Computed values

Formula  Space group  Method  Result
LaZnIn  P63mc, No. 186  r2SCAN  C11 119 GPa; C12 42.9 GPa; C13 36.1 GPa; C33 81.7 GPa; C44 53.3 GPa
ZnSb2H4F16  P-1, No. 2  HSE06  calculated VBM–CBM gap 7.17 eV
Mn2Co2Ir2GaSi  P-4m2, No. 115  r2SCAN  bulk modulus K 222 GPa
MgIr4  I4/m, No. 87  r2SCAN  average interband ε₂ between 800 and 2500 nm 71
LaNi4Zn  P-6m2, No. 187  r2SCAN  plasma frequency ωp 3.15 eV; square root of the mean-square Fermi velocity 2.96 ×10⁵ m/s; resistivity–mean free path product (ρλ) 15.8 ×10⁻¹⁶ Ω m²; ωp,min 2.85 eV; highest plasma frequency ωp in any direction 3.69 eV; ρ × λ (best axis) 12.5 ×10⁻¹⁶ Ω m²
Ta2ZnC  P63/mmc, No. 194  r2SCAN  principal EFG component Vzz at the Ta site 9.37 ×10²¹ V/m²; quadrupole asymmetry parameter for tantalum 0.00; unsigned quadrupole coupling constant (QCC) of Ta 718 MHz; Ta NQR frequency ν_NQR (highest line) 154 MHz; principal EFG component Vzz at the Zn site -8.23 ×10²¹ V/m²; quadrupole asymmetry parameter for zinc 0.00
Sr6SbP2I3  C2/m, No. 12  r²SCAN+rVV10  average atomic basin volume of strontium from Bader analysis 21.2 Å^3; average atomic basin volume of antimony from Bader analysis 55.1 Å^3; average atomic basin volume of phosphorus from Bader analysis 44.2 Å^3; average atomic basin volume of iodine from Bader analysis 53.3 Å^3
KSbBr4  C2/c, No. 15  r²SCAN+rVV10  electron effective mass me* at 4° to [10−1] 1.1 m₀; me* along b 1.8 m₀; electron effective mass me* at 8° to [101] 6.8 m₀
CaScPu2O8  Pmmn, No. 59  r²SCAN shifted to the HSE06 gap  n∞ 2.21; high-frequency dielectric constant 4.89; n at 589 nm 2.36; birefringence Δn at long wavelengths 0.391; birefringence (λ = 589 nm) 0.579; direct absorption onset at α = 1 μm⁻¹ 2.69 eV
InTa2S6  P-3m1, No. 164  r2SCAN  ΔHf -0.97 eV atom⁻¹
CaHf2Zr3N6  C2/m, No. 12  r2SCAN  dNN(Hf–N) 2.22 Å; dNN(Zr–N) 2.24 Å; dNN(Ca–N) 2.37 Å
HgPuO4  P21/c  r²SCAN+U  Hg 5d electron count per atom (filled states) 9.7; centre of gravity of the occupied Hg 5d states with respect to the top of the valence band -5.27 eV; Pu 6d electron count per atom (filled states) 1.6; centre of gravity of the occupied Pu 6d states with respect to the top of the valence band -3.59 eV; Pu 5f electron count per atom (filled states) 4.8; centre of gravity of the occupied Pu 5f states with respect to the top of the valence band -1.77 eV
Ba4SnSb  I41/amd, No. 141  r2SCAN  bulk modulus K 23 GPa
Sr3AgBi3  C2/m, No. 12  r²SCAN+rVV10  Ag 4d electron count per atom (filled states) 9.9; silver 4d band centre (filled states only, Fermi level at zero) -4.89 eV; Bi 6s electron count per atom (filled states) 1.8; bismuth 6s band centre (filled states only, Fermi level at zero) -10.77 eV; Bi 6p electron count per atom (filled states) 4.4; bismuth 6p band centre (filled states only, Fermi level at zero) -2.12 eV
KCaFeBr5  C2/c  r²SCAN+U+rVV10  mean local plus induced spin moment per Fe atom 4 Bohr magnetons
C8H16N2O6Zn  P21/c, No. 14  r²SCAN+rVV10  Pugh ratio (K/G) 1.69; speed of sound (longitudinal) 4.49 km/s; transverse acoustic velocity 2.58 km/s; average sound speed v_avg 2.87 km/s; θD 430 K; κph,min 1.4 W/(m·K)